DFT results

Q: What does ωB97M-V/C-PCM//B3LYP-D4 give for the SiF$_{3}$-CH=CH$_{2}$ Si-C bond cleaved by OH⁻ in water (cluster model of an as-made or plasma-treated low-k film) (3 further explicit waters, etchant at 1 mol/L, an alternative to the lowest path found, associative path) (remark: this method missed its lab check; rough, as a constrained structure stands in for a saddle)?
A: The ΔG‡ at 25 °C (maximum rise in G from the reactants or any prior minimum) is 124.2 kJ mol⁻¹.

Q: What does DFT (PBEsol) give for the band of the symmetric C-H stretch of CH3 bonded to Si (3 modes per cell) at the reacting site after the step O-H* + SiMe3(NMe2) → O-SiMe3* + HNMe2 on β-Si3N4(0001) with 6.0 OH and 6.0 NH per nm² (1.5 nm² cell) (remark: such values missed their lab check in r2SCAN+rVV10; the product may have lower forms)?
A: The harmonic vibrational frequency (intensity-weighted average) is 2942 cm⁻¹.

Q: What does HSE06 on r2SCAN geometries give for an In atom (bonded to 6 O; 3.71 Å from the defect) at an O vacancy holding one H (charge -1; as H on metal; the missing O was bonded to 2 In, 1 Ga and 1 Zn; nearest metals Zn at 2.0 Å, In at 2.2 Å, In at 2.3 Å, Ga at 2.5 Å and Ga at 3.3 Å) in amorphous InGaZnO_x (In/Ga/Zn molar ratio 4/1/1) (remark: such values missed their lab check, which had only other elements; a learned potential made the glass; it may ionize in a larger cell; metals trap two of the electrons, and in HSE06 such forms are almost never as stable as charge +1)?
A: The QCC C_Q for In-115 is 173 MHz.

Q: What does HSE06 on r2SCAN geometries give for an O atom (bonded to 2 In and 2 Zn; 2.88 Å from the defect) at an O vacancy (charge 0; the missing O was bonded to 4 Zn; nearest metals Zn at 1.6 Å, Zn at 1.7 Å, Zn at 1.8 Å, Zn at 2.4 Å and Zn at 3.4 Å) in amorphous In-Zn oxide (In:Zn = 1:2) (remark: such values missed their lab check; a learned potential made the glass)?
A: The oxygen-17 quadrupolar coupling C_Q is 2.31 MHz.

Task: estimate the r2SCAN meta-GGA result for interstitial O atom in the vicinity of the a-ZrO$_{2}$/a-SiO$_{2}$ interface (0.4 Å into the amorphous ZrO2 from interface 1, bonded to 1 O + 1 Zr at charge +2, bonded to 1 Si + 1 Zr at charge -2) (remark: one site in one model; a metastable level in HSE06; the glass itself may hold the carrier; includes a wider rearrangement of the stack; not converged with the cell's size; the same calculation in HSE06 missed its lab check).
Answer: (+1/-2) charge transition level above the VBM of amorphous ZrO$_{2}$ 0.59 eV, (0/-1) charge transition level above the VBM of amorphous ZrO$_{2}$ 0.70 eV and (-1/-2) charge transition level above the VBM of amorphous ZrO$_{2}$ 0.46 eV

Q: What does TASK give for a Ge dangling bond (backed by two Ge and one Si) with N in place of the Ge near the interface of SiO2 on relaxed Si0.25Ge0.75(001) (0.5 Å into the Si0.25Ge0.75 from interface 2) (remark: one site in one model; one charge is only metastable; the same calculation in HSE06 missed its lab check)?
A: The ε(0/-1) − E$_{VBM}$, Si$_{0.25}$Ge$_{0.75}$ is 0.94 eV.

Task: estimate the rev-vdW-DF2 result for an interstitial P atom in the subsurface layers of the Co/Si-terminated CoSi$_{2}$(110) slab (1.2 P atoms/nm², most stable site up to 2.15 Å deep) (remark: this method missed its lab check on pure metals).
Answer: E$_{abs}$ = E(host + P) − E(host) − [E(PH$_{3}$, gas) − 3/2 E(H$_{2}$, gas)] 2.33 eV and relative energy (on-surface phosphorus taken as zero) 3.32 eV

Q: What does harmonic transition-state theory on RPBE//rev-vdW-DF2 give for the reaction iPr-amd* → CH3CH(CH3)NC(CH3)N* + CH3CHCH3* on Al/Cu-terminated θ-CuAl2(101) (iPr-amd: N,N'-diisopropylacetamidinate)?
A: The base-10 logarithm of the forward reaction rate constant in s⁻¹ at 200 °C is -1.1, the base-10 logarithm of the forward reaction rate constant in s⁻¹ at 300 °C is 1.5, the base-10 logarithm of the forward reaction rate constant in s⁻¹ at 400 °C is 3.4 and the lg(k$_{rev}$/s⁻¹) at 300 °C, site-normalised, unit coverages is -5.7.